First-principles data

Calculations on a surface Ru atom (bonded to 9 Ru, and to Hf of the adsorbate; 0.1 Å below the adsorbate-free surface's top heavy atom) beside intact adsorbed Hf(OMe)4 on adsorbate-free Ru(0001) (at a coverage of 0.99/nm²) with PBEsol ΔSCF on r2SCAN+rVV10 geometries (remark: its lab check passed, but had no case like this) yield a core-level Ru 3d5/2 binding energy (from the Fermi level, calibrated to one measured line) of 279.49 eV and a core-level Ru 3d5/2 binding-energy shift (relative to the substrate's own line) of -0.50 eV.